Simulation summary

Within PET-OMAD-S (machine-learned potential), Ca2MgNSb (P4/mmm) is found to have a Voigt–Reuss–Hill shear modulus of 54.76 GPa, an E_Hill of 129.2 GPa, a C11 of 135.3 GPa, a C12 of 14.21 GPa, a C13 of 43.17 GPa and a C33 of 136.9 GPa.
Ca3PCl3 (Pm-3m) was studied in r²SCAN, where its Voigt–Reuss–Hill shear modulus equals 29.91 GPa, its E_Hill equals 73.07 GPa, its C11 equals 103.6 GPa, its C12 equals 13.80 GPa and its C44 equals 22.67 GPa.
Within PET-MAD-S 1.6 (machine-learned potential), SnSi5 (P3m1) is found to have a Voigt–Reuss–Hill shear modulus of 44.39 GPa, an E_Hill of 111.4 GPa, a C11 of 138.8 GPa, a C12 of 45.92 GPa, a C13 of 38.19 GPa and a C33 of 160.3 GPa.
Within PET-OMAD-S (machine-learned potential), Hg3Zn3Se5Te (P3m1) is found to have a Voigt–Reuss–Hill shear modulus of 17.77 GPa, an E_Hill of 47.92 GPa, a C11 of 73.96 GPa, a C12 of 42.28 GPa, a C13 of 36.56 GPa and a C33 of 97.71 GPa.
Within PET-OMat-S (machine-learned potential), NiAuAl2 (R3m) is found to have a Voigt–Reuss–Hill shear modulus of 27.48 GPa, an E_Hill of 76.52 GPa, a C11 of 132.7 GPa, a C12 of 107.8 GPa, a C13 of 95.35 GPa and a C33 of 223.6 GPa.
Within PET-OMat-S (machine-learned potential), NaCdP (P6_3/mmc) is found to have a Voigt–Reuss–Hill shear modulus of 15.40 GPa, an E_Hill of 39.38 GPa, a C11 of 98.11 GPa, a C12 of 54.80 GPa, a C13 of 13.02 GPa and a C33 of 17.83 GPa.
Within PET-MAD-S 1.6 (machine-learned potential), ordered AlAs0.25Sb0.75 (P-4m2) is found to have a Voigt–Reuss–Hill shear modulus of 30.99 GPa, an E_Hill of 78.13 GPa, a C11 of 99.88 GPa, a C12 of 21.72 GPa, a C13 of 40.81 GPa and a C33 of 82.72 GPa.
Sc2AsPSe6Te2 (P1) was studied in PET-OMat-S (machine-learned potential), where its Voigt–Reuss–Hill shear modulus equals 13.07 GPa, its E_Hill equals 32.60 GPa, its Poisson's ratio from the Hill-averaged bulk and shear moduli equals 0.247, its isotropic aggregate VP equals 3.009 km s⁻¹, its aggregate shear-wave velocity VS equals 1.744 km s⁻¹ and its Debye temperature from elastic constants equals 185.9 K.